Q: What does GGA-PBE give for a (001)-oriented ReSTe surface (F-43m) (10.2 Å thick film)?
A: The ⟨d_NN⟩ is 2.477 Å, the film thickness (nucleus to nucleus) is 8.259 Å and the min. internuclear distance is 2.286 Å.

Q: What does GGA-PBEsol give for beryllium lanthanum yttrium oxide (Be2LaYO5) (Cc) (remark: doubtful)?
A: The electron band mass is 2.03 mₑ.